| formula | system | theory | remark | result |
|---|---|---|---|---|
| H₂O adsorbed on GaN(0001) with NH₂ on 3/4 of the top Ga atoms and NH₃ on the remaining 1/4 | non-dissociative adsorption, θ = 0.95 nm⁻² | rev-vdW-DF2//r2SCAN+rVV10 | not checked against measurements; the slab has an unscreened polarization field | ΔE_ads (negative means binding) -0.31 eV |
| gas-phase reaction AlCl3(AsH3) → AlCl3 + AsH3 | - | a collision-limit estimate on CCSD(T)//PBE0-D3(BJ) | not checked against measurements | maximum possible log10 k∞ at 200 °C, k∞ in s⁻¹ 10.7; maximum possible log10 k∞ at 300 °C, k∞ in s⁻¹ 11.8; maximum possible log10 k∞ at 400 °C, k∞ in s⁻¹ 12.6 |
| antiparallel bilayer of CdI2-type ZnCl2 on H-MoTe2 in AbA CbA stacking | stacking listed bottom to top, anions in uppercase, layers strained to a common in-plane lattice constant | rev-vdW-DF2 | not checked against measurements | calculated bandgap 1.12 eV |
| the gas-phase dissociative ionization e⁻ + MgCp(SMe) → Mg(SMe) + Cp⁺ + 2 e⁻ | - | ωB97M-V//ωB97X-D3(BJ) | not checked against measurements | thermochemical reaction threshold ΔE(0 K) 11.93 eV |